crystal & space group & method & volume [Å^3/atom] \\
\hline
tetragonal TaNbNi$_4$ intermetallic & P4/mmm & r2SCAN & 12.9 \\